Simulation summary

r2SCAN predicts that Mo at the Σ13 (31-40)[0001] symmetric tilt grain boundary in hcp Ru (substituting on the most compressed Ru site, one solute atom per 0.83 nm²) (remark: this method missed its lab check) has a segregation energy ΔE_seg from a bulk Ru substitutional site (negative if bound) of -0.15 eV.